Ge(100)-(2×1), with one H on each dimer atom, etch step (*Ge)2(*GeH)GeCl + HF(g) → (*Ge)2GeClF + *GeH2 (HF breaking the Ge-Ge dimer bond), 1.28 nm² cell; rev-vdW-DF2//r2SCAN+rVV10 (remark: r2SCAN+rVV10 missed its lab check on barriers); activation barrier (from the adsorbed state) 1.36 eV; transition-state energy (relative to the separated reactants) 1.01 eV; reverse barrier 1.36 eV
hydroxylated (111) surface of bixbyite-type In2O3, bearing 3.4 bridging OH groups per square nanometre, reaction OH* + H2O2 → OOH* + H2O (surface group's replacement), A = 1.78 nm² per surface cell; ωB97M-V//r2SCAN+rVV10 (remark: not checked against measurements; a higher saddle may lie on the way; the barrier may be largely the molecule's release from another site; the saddle may be that of another motion); activation barrier (from the adsorbed state) 0.43 eV; transition-state energy (relative to the separated reactants) -0.96 eV; reverse barrier (from an intermediate) 0.15 eV; overall barrier (largest rise from any state to a later one, desorption included) 1.02 eV
β-Si3N4(0001) surface with 6.0 NH2/nm² and 6.0 NH/nm², reaction N-H* + TiF4 → N-TiF3* + HF (first ligand exchange), in-plane supercell area of 1.50 nm²; RPBE//r2SCAN+rVV10 (remark: r2SCAN+rVV10 missed its lab check on barriers); activation barrier (from the adsorbed state) 1.13 eV; transition-state energy (relative to the separated reactants) 0.99 eV; reverse barrier (from the adsorbed products) 0.00 eV; overall barrier (largest rise from any state to a later one, desorption included) 1.14 eV
amorphous SiO2 with a surface OH density of 4.1 nm⁻², etch step (*O)SiF3 + HF(g) + iPrOH(g) → *OH + CH3(CH(CH3)(OH))(g) + SiF4(g) (HF breaking the last Si-O back bond, with iPrOH as the proton's relay; once the site has reacted with 2 HF), scission of the 1.60 Å bond at the Si with starting bonds Si-F 1.56, 1.57, 1.57 Å and Si-O 1.60 Å, in-plane cell area 1.45 nm²; RPBE//r2SCAN+rVV10 (remark: r2SCAN+rVV10 missed its lab check on barriers; one patch of a glass that a learned potential made; one site of one small amorphous model; the saddle covers only part of the step; the surface is metastable, as it has a lower form); activation barrier (from the adsorbed state) 0.55 eV; transition-state energy (relative to the separated reactants) 0.15 eV; overall barrier (largest rise from any state to a later one, desorption included) 0.55 eV
amorphous phase of La2Si2O7, reaction La-O + CH3OH → La-OCH3 + H-O of one molecule with one La-O bond, for the bond with the lowest-energy transition state found; PBE0-D3(BJ) on r2SCAN+rVV10 geometries (remark: barely checked against measurements; a learned potential made the glass; probably about 0.2 eV too low, to judge by coupled cluster on molecules; the search is unsure in glasses with a metal; the molecule may have easier ways to react); activation barrier (from the molecule's lowest state beside the bond) 0.46 eV
hydroxylated α-Al2O3(0001), with 15.3 bridging OH per nm², reaction O-H* + GeCl4 → O-GeCl3* + HCl (first ligand exchange), 1.37 nm² cell; r2SCAN+rVV10 (remark: this method missed its lab check on barriers); activation barrier (from the adsorbed state) 0.57 eV; transition-state energy (relative to the separated reactants) 0.07 eV; overall barrier (largest rise from any state to a later one, desorption included) 0.60 eV
otherwise bare GaN(10-10), reaction N2H4(g) + C2H5* → N2H3* + C2H6(g) (exchange with a surface group; the molecule's H atom bonds to the surface group's C atom, and the rest of the molecule stays on the surface) at a surface Ga atom, with an H-terminated N neighbour, 1.32 nm² supercell; rev-vdW-DF2//r2SCAN+rVV10 (remark: not checked against measurements); activation barrier (from the adsorbed state) 1.97 eV; transition-state energy (relative to the separated reactants) -0.03 eV; reverse barrier (from the adsorbed products) 0.85 eV
AlN(10-10) with OH on every surface Al and H on every surface N, one per atom, reaction O-H* + Si2Cl6 → O-Si(SiCl3)Cl2* + HCl (first ligand exchange; SiCl3 = trichlorosilyl), A = 0.93 nm² per surface cell; r2SCAN+rVV10 (remark: this method missed its lab check on barriers; a barrierless path may exist; a lower path may exist); activation barrier (from the adsorbed state) 0.41 eV; transition-state energy (relative to the separated reactants) -0.26 eV; reverse barrier (from an intermediate) 1.13 eV; overall barrier (largest rise from any state to a later one, desorption included) 0.57 eV
bare TiN(100), etch step CF4(g) → CF3 (on 2 Ti) + F (on 1 Ti) (CF4 breaking its C-F bond), 1.16 nm² cell; r2SCAN+rVV10 (remark: not checked against measurements); activation barrier (from the adsorbed state) 0.92 eV; transition-state energy (relative to the separated reactants) 0.59 eV; reverse barrier 3.18 eV; overall barrier (largest rise from any state to a later one) 0.92 eV
bare anatase TiO2(101), reaction ZnEt* → Zn* + Et* (further dissociation; following ZnEt2 → ZnEt* + Et*; the grafted Zn is bonded to two O of the surface), 1.16 nm² cell; RPBE//r2SCAN+rVV10 (remark: not checked against measurements; a lower path may exist); activation barrier 1.80 eV; reverse barrier 0.04 eV
bare β-Ga2O3(010), etch step *OH + *OH → *O + H2O(g) (H2O forming from OH and a neighbouring OH; once the site has reacted with 2 HCl), 1.37 nm² cell; rev-vdW-DF2//r2SCAN+rVV10 (remark: not checked against measurements; a higher saddle may lie on the way; the initial surface may have a lower form; the saddle covers only a later part of the step; the surface is metastable, as it has a lower form); activation barrier 1.37 eV
F-terminated Si(110) (one F per surface Si atom), etch step (*Si)(*SiF)SiF2 + H2O(g) → (*Si)SiF2(OH) + *SiHF (H2O breaking the Si-Si chain bond; once the site has reacted with 1 F2), simulation cell of 1.25 nm²; r2SCAN+rVV10 (remark: this method missed its lab check on barriers); activation barrier (from the adsorbed state) 1.57 eV; transition-state energy (relative to the separated reactants) 1.04 eV; reverse barrier 1.95 eV
diamond(100)-(2×1), with one H on each dimer atom, etch step (*C)2(*CH)CH + H2O(g) → (*C)2(*CH)C(OH) + H2(g) (H2O replacing H), simulation cell of 1.01 nm²; r2SCAN+rVV10 (remark: this method missed its lab check on barriers); activation barrier (from the adsorbed state) 4.43 eV; transition-state energy (relative to the separated reactants) 4.30 eV; reverse barrier (from the adsorbed products) 3.57 eV; overall barrier (largest rise from any state to a later one, desorption included) 4.43 eV
HfF4(100), ligand transfer F* + Al(C2H5)3 → C2H5* + AlF(C2H5)2, which hands C2H5 to a top Hf atom (originally bonded to 6 F), 1.52 nm² cell; RPBE//r2SCAN+rVV10 (remark: r2SCAN+rVV10 missed its lab check on barriers; a higher saddle may lie on the way); activation barrier (from the adsorbed state) 0.13 eV; transition-state energy (relative to the separated reactants) 0.34 eV; reverse barrier (from the adsorbed products) 0.51 eV; overall barrier (largest rise from any state to a later one, desorption included) 0.50 eV
hydrogen-covered InN(0001), reaction Ga(CH3)3(g) + H* → Ga(CH3)2* + CH4(g) (exchange with a surface group; the molecule's C atom bonds to the surface group's H atom, and the rest of the molecule stays on the surface) at a surface In atom, 75% H coverage of the top-layer atoms, lateral cell area 1.30 nm²; HSE06-D3(BJ)//r2SCAN+rVV10 (remark: not checked against measurements; the barrier may be largely the molecule's release from another site); activation barrier (from the adsorbed state) 1.27 eV; transition-state energy (relative to the separated reactants) 0.11 eV; reverse barrier (from the adsorbed products) 1.94 eV
bare monoclinic WO3(001), etch step SF6(g) → F (on 1 W) + SF5 (on 1 O) (SF6 breaking its S-F bond), 1.08 nm² cell; RPBE//r2SCAN+rVV10 (remark: not checked against measurements; a lower path may exist); activation barrier (from the adsorbed state) 2.83 eV; transition-state energy (relative to the separated reactants) 3.17 eV; reverse barrier 2.22 eV; overall barrier (largest rise from any state to a later one) 3.17 eV